Simulation summary

SevenNet-l3i5+D3(BJ) (machine-learned potential) predicts that a sheet of GaS (R-3m) (2 layers) has a cleavage energy of 0.30 J/m².

MACE-MPA-0+D3(BJ) (machine-learned potential) predicts that an ultrathin sheet of CdI2-type hafnium disulphide (2 monolayers) has a cleavage energy of 0.36 J/m².

PBE+D3(BJ) gives a sheet of 2H-TaS2 (P63/mmc) (3 layers) a cleavage energy of 0.55 J/m².

vdW-DF-cx predicts that an ultrathin sheet of carbon (C) (R-3m) (5 monolayers) has a cleavage energy of 0.49 J/m².

PBE+D3(BJ) predicts that an ultrathin sheet of BiSbTe3 (P2/m) (2 monolayers) (remark: doubtful) has a cleavage energy of 0.36 J/m².

PET-OMAD-S+D3(BJ) (machine-learned potential) predicts that an ultrathin sheet of MoSeTe (P63mc) (2 monolayers) has a cleavage energy of 1.05 J/m².

PBE+D3(BJ) gives an ultrathin sheet of Janus SnSSe (P3m1) (3 monolayers) a cleavage energy of 0.36 J/m².

r2SCAN+D3(BJ) predicts that an ultrathin sheet of bismuth(III) sulfide (Bi2S3) (R-3m) (2 monolayers) has a cleavage energy of 0.31 J/m².